Calculated properties

Task: estimate the CCSD(T)//ωB97X-D3(BJ) result for the reaction RhBr(CO)(g) + e⁻ → Rh(CO)⁺(g) + Br⁻(g) + e⁻ (remark: not checked against measurements).
Answer: thermodynamic threshold (T = 0 K) 7.36 eV

Q: What does PBE0-D3(BJ)//ωB97X-D3(BJ) give for the reaction TeO₂F(g) + e⁻ → TeO₂⁺(g) + F⁻(g) + e⁻ (remark: not checked against measurements)?
A: The thermodynamic threshold (T = 0 K) is 9.99 eV.

Task: estimate the CCSD(T)//ωB97X-D3(BJ) result for the ionizing electron–Rh(CO)(NO) collision in the gas phase that yields the Rh(NO) cation, a neutral CO fragment and 2 free electrons (remark: not checked against measurements; some of this molecule's thresholds have a large triples correction; spin-contaminated).
Answer: thermodynamic threshold (T = 0 K) 10.03 eV

Q: What does ωB97M-V//ωB97X-D3(BJ) give for the CoClBr + Br⁻ channel of DEA to gaseous CoClBr₂ (remark: not checked against measurements)?
A: The thermodynamic threshold (T = 0 K) is -2.23 eV.

Q: What does CCSD(T)//ωB97X-D3(BJ) give for the gas-phase dissociative ionization e⁻ + Y(MeCp) → Y⁺ + MeCp + 2 e⁻ (remark: not checked against measurements; a ground state's spin is unsure)?
A: The thermodynamic threshold (T = 0 K) is 10.32 eV.

Task: estimate the PBE0-D3(BJ)//ωB97X-D3(BJ) result for the gas-phase dissociative ionization e⁻ + IrCp(py) → Ir(py)⁺ + Cp + 2 e⁻ (py: pyridine) (remark: not checked against measurements).
Answer: thermodynamic threshold (T = 0 K) 11.57 eV

Task: estimate the ωB97M-V//ωB97X-D3(BJ) result for the gas-phase dissociative electron attachment e⁻ + SbH2(SH) → SbH2 + SH⁻ (remark: not checked against measurements).
Answer: thermodynamic threshold (T = 0 K) 0.22 eV

Task: estimate the r2SCAN-D4//ωB97X-D3(BJ) result for the reaction GeOF₂(g) + e⁻ → GeOF⁺(g) + F(g) + 2e⁻ (remark: not checked against measurements).
Answer: thermodynamic threshold (T = 0 K) 14.82 eV

Task: estimate the r2SCAN-D4//ωB97X-D3(BJ) result for the gas-phase ion-pair formation e⁻ + SiH2=NH → SiH2N⁺ (rearranged) + H⁻ + e⁻ (parent molecule: silanimine) (remark: not checked against measurements).
Answer: thermodynamic threshold (T = 0 K) 11.12 eV

Q: What does r2SCAN-D4//ωB97X-D3(BJ) give for the gas-phase dissociative ionization e⁻ + SbMe2(iPr) → SbMe(iPr)⁺ + CH3 + 2 e⁻ (remark: not checked against measurements)?
A: The thermodynamic threshold (T = 0 K) is 9.57 eV.

Q: What does ωB97M-V//ωB97X-D3(BJ) give for the gas-phase dissociative ionization e⁻ + Cu(NEt2) → Cu + NEt2⁺ (rearranged) + 2 e⁻ (remark: not checked against measurements)?
A: The thermodynamic threshold (T = 0 K) is 7.06 eV.

Task: estimate the PBE0-D3(BJ)//ωB97X-D3(BJ) result for the reaction HCOCl(g) + e⁻ → CHCl⁺(g) + O⁻(g) + e⁻ (remark: not checked against measurements).
Answer: thermodynamic threshold (T = 0 K) 15.46 eV

Q: What does PBE0-D3(BJ)//ωB97X-D3(BJ) give for the reaction CoClBr(g) + e⁻ → CoBr⁺(g) + Cl(g) + 2e⁻ (remark: not checked against measurements)?
A: The thermodynamic threshold (T = 0 K) is 12.64 eV.

Task: estimate the B2GP-PLYP-D3(BJ)//ωB97X-D3(BJ) result for the gas-phase dissociative ionization e⁻ + AlH2Cl → AlH2 + Cl⁺ + 2 e⁻ (remark: not checked against measurements).
Answer: thermodynamic threshold (T = 0 K) 17.97 eV

Task: estimate the CCSD(T)//ωB97X-D3(BJ) result for the gas-phase dissociative ionization e⁻ + PH2(NHtBu) → PH(NHtBu) + H⁺ + 2 e⁻ (remark: not checked against measurements).
Answer: thermodynamic threshold (T = 0 K) 16.78 eV

Q: What does CCSD(T)//ωB97X-D3(BJ) give for the gas-phase dissociative ionization e⁻ + GeMeEt → GeEt + CH3⁺ + 2 e⁻ (remark: not checked against measurements)?
A: The thermodynamic threshold (T = 0 K) is 12.55 eV.

Q: What does B2GP-PLYP-D3(BJ)//ωB97X-D3(BJ) give for the gas-phase dissociative ionization e⁻ + WO(OH)2 → WO(OH)⁺ + OH + 2 e⁻ (remark: not checked against measurements)?
A: The thermodynamic threshold (T = 0 K) is 13.36 eV.

Q: What does ωB97M-V//ωB97X-D3(BJ) give for the gas-phase dissociative ionization e⁻ + BH2Et → BH2 + C2H5⁺ + 2 e⁻ (remark: not checked against measurements)?
A: The thermodynamic threshold (T = 0 K) is 12.40 eV.

Task: estimate the PBE0-D3(BJ)//ωB97X-D3(BJ) result for the gas-phase dissociative electron attachment e⁻ + iBu → CH3CH(CH)CH3 + H⁻ (parent molecule: isobutyl radical) (remark: not checked against measurements).
Answer: thermodynamic threshold (T = 0 K) 3.91 eV

Task: estimate the PBE0-D3(BJ)//ωB97X-D3(BJ) result for the formation of the O₂CH⁺/H⁻ ion pair (cation rearranged) in electron collisions with free HCOOH molecules (parent molecule: formic acid) (remark: not checked against measurements).
Answer: thermodynamic threshold (T = 0 K) 11.61 eV

Q: What does PBE0-D3(BJ)//ωB97X-D3(BJ) give for the gas-phase ion-pair formation e⁻ + InMe(OiPr) → InMe⁻ + OiPr⁺ (rearranged) + e⁻ (remark: not checked against measurements)?
A: The thermodynamic threshold (T = 0 K) is 7.30 eV.

Task: estimate the B2GP-PLYP-D3(BJ)//ωB97X-D3(BJ) result for the gas-phase dissociative ionization e⁻ + SiH3(iPr-amd) → SiH2(iPr-amd)⁺ + H + 2 e⁻ (iPr-amd: N,N'-diisopropylacetamidinato) (remark: not checked against measurements).
Answer: thermodynamic threshold (T = 0 K) 7.82 eV

Task: estimate the CCSD(T)//ωB97X-D3(BJ) result for the gas-phase dissociative electron attachment e⁻ + V(O)H3 → V(O)H2⁻ + H (remark: not checked against measurements; some of this molecule's thresholds have a large triples correction).
Answer: thermodynamic threshold (T = 0 K) 0.39 eV

Q: What does r2SCAN-D4//ωB97X-D3(BJ) give for the BrF₂ + F⁻ channel of DEA to gaseous BrF₃ (remark: not checked against measurements)?
A: The thermodynamic threshold (T = 0 K) is -0.96 eV.